DFT results

compound & symmetry & case & theory & remark & result \\
\hline
polar orthorhombic (Pca21) HfO2 with uncompensated vacancies on 3.12% of the O sites & - & stress-free, Hf32O62 cell & r²SCAN+rVV10 & - & density 10.558 g/cm³; effective polar phonon frequency 315 cm-1 \\
bulk tetragonal WSi2 & - & no applied stress & r²SCAN+rVV10 & not checked against measurements & lattice constant a 3.205 Å; lattice constant c 7.793 Å \\
TaN & P-6m2 & free-standing 0.72 nm thick (0001) film, 5 atomic layers, both faces Ta-terminated, with 6.7 Cl atoms/nm² adsorbed in an ordered layer on the top face & r²SCAN & not checked against measurements; the adsorbed atoms are so close that they probably repel and overlap; for the clean film: magnetic here, unlike the bulk, perhaps spuriously; for the clean film: not relaxed again in its lowest spin state & adsorption energy per Cl atom (against ½ Cl2, negative if bound, without zero-point energy) -3.49 eV \\
CH$_3$N(CH$_2$)CH$_3$* dissociation to CH$_3$N(CH$_2$)CH$_2$* + H* at the (111) surface of platinum & - & - & harmonic transition-state theory on r²SCAN+rVV10//rev-vdW-DF2 & the same calculation in rev-vdW-DF2 missed its lab check on barriers & log10 of the forward rate constant in s⁻¹ (200 °C) 7.7; log10 of the forward rate constant in s⁻¹ (300 °C) 8.9; log10 of the forward rate constant in s⁻¹ (400 °C) 9.8; log10 of the backward rate constant in s⁻¹ (300 °C, per site at unit coverages) 5.6 \\
bare Si(100), with buckled dimers (p(2×2)) & - & C atom (in CH3S; bonded to 3 H and S) of reacted MeSH (split into CH3S (on Si) and H (on Si)), coverage 0.85 per nm² & HSE06 ΔSCF on r²SCAN+rVV10 geometries & its lab check passed, but had no case like this; other products may be lower & core-level C 1s binding energy (from the vacuum level of the adsorbate-free surface, calibrated to one measured line) 290.10 eV \\
SrTiO$_3$ (amorphous) & - & reaction Ti-O + H2O → Ti-OH + H-O of one molecule with one Ti-O bond, for cleavage of an individual 1.76 Å Ti–O bond chosen for a low-lying transition state, target Ti bearing 5 O, departing O shared by 1 Ti and 2 Sr at 96° and 141° to that bond & r²SCAN on r²SCAN+rVV10 geometries & barely checked against measurements; a learned potential made the glass; other bonds change too; probably about 0.2 eV too low, to judge by coupled cluster on molecules; the search is unsure in glasses with a metal; the attacked bond doesn't fully break & transition-state energy (relative to the free gas and the empty glass) -0.25 eV \\
a-InGaZnO$_4$ (low density, 5.24 g/cc) & - & O atom (bonded to 3 In and 1 Zn; 3.27 Å from the defect) at an O vacancy holding one H (charge -1; as H on metal; the missing O was bonded to 2 In and 1 Ga; nearest metals Ga at 1.8 Å, In at 2.2 Å, In at 2.5 Å, Ga at 3.2 Å and In at 3.5 Å) & HSE06 on r²SCAN geometries & such values missed their lab check; a learned potential made the glass; metals trap two of the electrons, and in HSE06 such forms are almost never as stable as charge +1; includes a lasting rearrangement of the glass & quadrupole coupling C_Q of ¹⁷O -0.92 MHz \\
Al2O3 on In-terminated InP(001) & - & In atom (bonded to 2 O at 2.07 to 2.10 Å and 2 P at 2.52 to 2.54 Å; 0.7 Å into the InP from the interface) in a stack & r²SCAN ΔSCF on HSE06 geometries & atoms' shifts narrowly missed their lab check; one small model of the interface & core-level In 3d binding-energy shift (relative to the mean line inside the InP) 0.07 eV \\